Simulation summary

* Cu1 Hf1 O5 Sn1 (No. 9): r2SCAN+rVV10 maximum local magnetic moment 0.69 Bohr magnetons, μ0M 0.12 T, E(lowest non-FM order) − E(FM) 1.3 meV per magnetic atom
* Cu3 La1 O12 Ta2 Tc2 (No. 201): r2SCAN+U maximum local magnetic moment 1.59 Bohr magnetons, μ0M 0.00 T, E(lowest non-FM order) − E(FM) -59 meV per magnetic atom
* ScAlMo2Sb2O12 (Cmmm): r2SCAN+rVV10 maximum local magnetic moment 0.47 Bohr magnetons, μ0M 0.00 T, E(lowest non-FM order) − E(FM) -34.8 meV per magnetic atom
* Ni2Ir2S5 (P-1): r2SCAN+rVV10 maximum local magnetic moment 0.61 Bohr magnetons, μ0M 0.00 T, E(lowest non-FM order) − E(FM) -7 meV per magnetic atom
* Gd1 I5 Ru1 Y3 (No. 39): r2SCAN (remark: the magnetic order is undecided) maximum local magnetic moment 7.07 Bohr magnetons, μ0M 0.00 T, E(lowest non-FM order) − E(FM) 0.0 meV per magnetic atom
* Cr1 Hf1 N1 Se2 (No. 166): r2SCAN+rVV10 (remark: the magnetic order is undecided) maximum local magnetic moment 2.93 Bohr magnetons, μ0M 0.40 T, E(lowest non-FM order) − E(FM) 0.0 meV per magnetic atom
* Cr1 In1 Mo2 O6 (No. 146): r2SCANh maximum local magnetic moment 2.43 Bohr magnetons, μ0M 0.31 T
* Co1 Hf2 O5 (No. 36): r2SCAN+U (remark: the magnetic order is undecided) maximum local magnetic moment 2.44 Bohr magnetons, μ0M 0.08 T, E(lowest non-FM order) − E(FM) -52 meV per magnetic atom